DFT results

compound  symmetry  method  remark  mixing energy relative to LaNi and YNi in the Cmcm structure [meV per atom]
LaY3Ni4  Cm, monoclinic  LAK  doubtful: it includes the strain energy of another functional's geometry  11.10